First-principles data

| Compound | Case | Method | Remark | Typical distance from Al to the nearest Al [Å] | Typical distance from Al to the nearest Zr [Å] | Typical distance from Zr to the nearest Zr [Å] |
|---|---|---|---|---|---|---|
| amorphous solid Zr3Al | melt-and-quench method | DFT-PBEsol | a learned potential made the glass | 2.72 | 2.81 | 2.91 |